When H3PO4 attack on a ScF2(H2O)-NHSc(OH)2(H2O) cluster representing ScN with Sc–N bond rupture in aqueous medium (3 additional explicit waters, etchant concentration 1 mol/L, via initial coordination of the entering group to the metal) is calculated with ωB97M-V/SMD//B3LYP-D4 (remark: this method missed its lab check; the change with temperature is unreliable; the metal has fewer neighbors than in many solids, so may react far more easily than its film; the metal may hold too few waters; ωB97M-V's barriers on metals are below measured ones; forms with a further bridge, which can be much lower, were left out), the Gibbs energy of activation at 80 °C taken as the largest increase from the reactants or any preceding minimum on or off the reaction path is 62.0 kJ/mol, the base-10 logarithm of the per-bond Eyring rate in s⁻¹ at 80 °C and an etchant concentration of 1 mol L⁻¹ is 3.7, the Gibbs energy of activation at 160 °C taken as the largest increase from the reactants or any preceding minimum on or off the reaction path is 64.1 kJ/mol and the base-10 logarithm of the per-bond Eyring rate in s⁻¹ at 160 °C and an etchant concentration of 1 mol L⁻¹ is 5.2.
When Tc replacing Ge (Tc_{Ge}) in rutile GeO2 (charge +1, spin 1, about C2h symmetry, nucleus: Ge with 6 O at 1.85 to 1.91 Å, 3.48 Å from the atom with the most spin, mean of 4 alike) is calculated with PBEsol on HSE06 geometries (remark: the ground state is unsure; the isotropic part lacks core polarization), the isotropic hyperfine coupling A_iso of the ⁷³Ge nucleus is -3.76 MHz and the b(⁷³Ge) (hyperfine tensor with A∥ = a + 2b) is -0.22 MHz.
We ran r2SCAN on B bound to the Al vacancy in hexagonal Ti2AlN (space group P63/mmc) (B adjacent to 6 Al and 6 Ti) (remark: not checked against measurements) and found that its vacancy trapping energy of interstitial boron neglecting zero-point energy (positive when trapping is favorable) is 1.81 eV and its binding energy Eb between the vacancy and the B interstitial (zero-point vibrations included, positive if binding is favourable) is 1.86 eV.
We ran r²SCAN+rVV10 on rescaled rev-vdW-DF2 geometries on subsurface O_i below TiN(100) (1.4 oxygen atoms per nm², in the most stable of the sites lying up to 2.15 Å under the surface) (remark: the same calculation in rev-vdW-DF2 missed its lab check on pure metals; a host atom moved far off its site) and found that its energy of absorption of oxygen with respect to gaseous H2O minus H2 (negative when exothermic) is 2.77 eV and its ΔE vs. O(ads) is 3.52 eV.
When the Y atom at the Cu/Ta2N coincidence interface with Cu(111) parallel to Ta-terminated trigonal Ta2N(0001) (interfacial solute density of one atom per 0.72 nm², 13:9 surface cells in coincidence at 13.9°, Ta2N side strained by -1.2% and -1.2%) is calculated with PBEsol (remark: the same calculation in r2SCAN missed its lab check; an idealized interface, with no sites tried inside the Ta2N; the conductor would break within itself first), the Rice-Wang change in cleavage work per impurity atom (negative when embrittling), impurity left on the Cu side of the cleaved interface is -1.30 eV.
When NH3 adsorbed on Ru(0001) precovered with 1.3 cod per nm² (1.59 nm² cell, cod: 1,5-cyclooctadiene) is calculated with rev-vdW-DF2 (remark: this method missed its lab check on clean surfaces), the adsorption energy (negative values indicate binding) is -0.97 eV.
We ran HSE06 on Cr on Si's site in Si2N2O (space group Cmc21) (charge +1, spin 1/2, about C1 symmetry, nucleus: Si with 1 O at 1.61 Å and 3 N at 1.71 to 1.76 Å, 3.07 Å from the atom with the most spin) (remark: the isotropic part lacks core polarization) and found that its A_iso(²⁹Si) is -11.9 MHz and its axial spin-dipolar term b of the ²⁹Si A-tensor (A∥ = a_iso + 2b) is -0.96 MHz.
When Mo(211) + 12.4 Br/nm² (adsorbed on the bare surface) (0.97 nm² surface cell) is calculated with r²SCAN+rVV10 (remark: a rebuilt layer, which a real surface needn't reach; r2SCAN+rVV10's magnetism here may be an artefact), the mean Bader charge before the modification, lifted surface Mo bonded to 6 Br of the added atoms is -0.16 e and the final mean Bader charge on lifted surface Mo with 6 bonds to added Br is 1.49 e.
We ran HSE06 on Be on Si's site next to Ti on Si's site in 4H-SiC (space group P63mc) (4H polytype, charge -1, spin 1/2, on the hexagonal site of Si and the quasi-cubic site of Si, about C1 symmetry, nucleus: Si with 4 C at 1.86 to 1.90 Å, 1.86 Å from the atom with the most spin, the 2nd highest in isotropic coupling's size of 3 such) (remark: the isotropic part lacks core polarization) and found that its A_iso(²⁹Si) is 26.1 MHz and its axial spin-dipolar term b of the ²⁹Si A-tensor (A∥ = a_iso + 2b) is 0.71 MHz.
When gaseous HfF(OH)2 (name: fluorodihydroxohafnium) is calculated with binary-encounter-Bethe (BEB) theory on G0W0 levels//ωB97X-D3(BJ) (remark: not checked against measurements), the Maxwellian EII rate coefficient at kT_e = 2 eV is 6.4e-16 m³/s, the Maxwellian EII rate coefficient at kT_e = 3 eV is 3.3e-15 m³/s, the Maxwellian EII rate coefficient at kT_e = 5 eV is 1.6e-14 m³/s and the Maxwellian EII rate coefficient at kT_e = 10 eV is 7.1e-14 m³/s.
When Au on Si's site with added H near the interface of HfO2/SiO2 on Si0.75Ge0.25(001) strained to Si (3.0 Å into the Si0.75Ge0.25 from interface 1, the upper (001) face of Si0.75Ge0.25 against SiO2) is calculated with HSE06 (remark: one site in one model; not checked against measurements), the Eb,H (positive if bound) w.r.t. interstitial H 6.6 Å into Si0.75Ge0.25 at EF = EV(Si0.75Ge0.25) is 0.97 eV, the E_bind(H) w.r.t. H_i 6.6 Å into Si0.75Ge0.25, positive if bound, EF = E_midgap of Si0.75Ge0.25 is 1.21 eV and the H trapping energy relative to the H interstitial 6.6 Å into Si0.75Ge0.25 (positive = bound), EF = EC of Si0.75Ge0.25 is 0.76 eV.
When Li_i in amorphous Cu50Ta50 (seeded in the largest open-volume sites and relaxed, site-averaged) is calculated with r2SCAN (remark: this method missed its lab check; a learned potential made the glass; single hops understate the barrier to diffusion), the Em of the easiest single hop is 0.92 eV.